EuPdBi in Pnma by DFT (r2SCAN) => ΔEf -0.87 eV per atom
Y(CN2)I in P2_1/m, no. 11 by r2SCAN+rVV10 => ΔEf -1.07 eV per atom
Mn2PN3 in P1, no. 1 by r2SCAN+rVV10 => ΔEf -0.70 eV per atom
neodymium manganese copper germanide NdMnCuGe2 in P4_2/mmc, no. 131 by DFT (r2SCAN) => mean atomic volume 18.3 A^3/atom